First-principles data

cubic MnRhCoSi (No. 216), (001) plane strained biaxially by -2% by HSE12 => density of states within about 0.2 eV of the Fermi level 0.209 states/eV per atom, spin polarisation near the Fermi level 56.57 %, largest spin moment on one atom 3.845 μB
rhombohedral Si4CSn3 (No. 160), under 1 GPa pressure by r2SCAN => density of states within about 0.2 eV of the Fermi level 0.139 states/eV per atom
trigonal Mn6CN2 (No. 162), under 5 GPa pressure by LDA (remark: doubtful: it relaxed to a cell whose proportions differ from the given one's by over 8%) => density of states within about 0.2 eV of the Fermi level 1.078 states/eV per atom, largest spin moment on one atom 0.000 μB
rhombohedral Hf2NbMo3 (No. 166) by PBEsol => density of states within about 0.2 eV of the Fermi level 0.595 states/eV per atom, shear modulus (Hill average) 69.17 GPa, Young's modulus (Hill average) 185.6 GPa, elastic constant C11 298.3 GPa, elastic constant C12 156.0 GPa, elastic constant C13 139.8 GPa
In2Al3As3Bi2 (Imm2) by SCAN => density of states within about 0.2 eV of the Fermi level 0.067 states/eV per atom
RuAl3 (P63/mmc), +2% biaxial strain in the (11-20) plane, other dimensions held by PBEsol => density of states within about 0.2 eV of the Fermi level 0.264 states/eV per atom, energy relative to the unstrained cell 11.95 meV/atom, mean in-plane stress, positive in tension 6.106 GPa
orthorhombic Pt4NiAl2Ru3 (No. 38) by r²SCAN-L => density of states within about 0.2 eV of the Fermi level 1.038 states/eV per atom
monoclinic Fe5Co3NiPd (No. 8), -0.75% axial strain in the [010] direction by PBEsol => density of states within about 0.2 eV of the Fermi level 0.826 states/eV per atom, spin polarisation near the Fermi level -62.83 %, largest spin moment on one atom 2.762 μB, energy relative to the unstrained cell 0.395 meV/atom, uniaxial stress, positive in tension -1.263 GPa
Ta3Pt (Cmmm), at 8 GPa by r²SCAN+rVV10 => density of states within about 0.2 eV of the Fermi level 0.892 states/eV per atom, mean Fermi velocity 4.207 10⁵ m/s
FePtNiCu (I-4m2), on the lattice of FePtPdCu by vdW-DF2 => density of states within about 0.2 eV of the Fermi level 0.621 states/eV per atom, mean Fermi velocity 3.745 10⁵ m/s, spin polarisation near the Fermi level -53.69 %, largest spin moment on one atom 3.076 μB
3R-tantalum diselenide, under 8 GPa pressure by HSE06+D3(BJ) => density of states within about 0.2 eV of the Fermi level 0.570 states/eV per atom, mean Fermi velocity 3.960 10⁵ m/s
ZnInF6 (R-3), +2.4% uniaxial strain along [0001] by LDA => density of states within about 0.2 eV of the Fermi level 1.350 states/eV per atom
δ-AuSn (P63/mmc), -1% biaxial strain in the (0001) plane by r2SCAN => density of states within about 0.2 eV of the Fermi level 0.319 states/eV per atom, mean Fermi velocity 11.97 10⁵ m/s, energy relative to the unstrained cell 2.367 meV/atom, mean in-plane stress, positive in tension -1.616 GPa
orthorhombic Hf4Ti2SiGe3 (No. 38) by r²SCAN+D3(BJ) => density of states within about 0.2 eV of the Fermi level 0.719 states/eV per atom
tetragonal HfTa3V4 (No. 123) by SG4 => density of states within about 0.2 eV of the Fermi level 1.798 states/eV per atom
Ba2AuNiSb2 (P-6m2) by r2SCAN => density of states within about 0.2 eV of the Fermi level 0.637 states/eV per atom, shear modulus (Hill average) 27.08 GPa, Young's modulus (Hill average) 69.45 GPa, elastic constant C11 104.4 GPa, elastic constant C12 52.31 GPa, elastic constant C13 26.90 GPa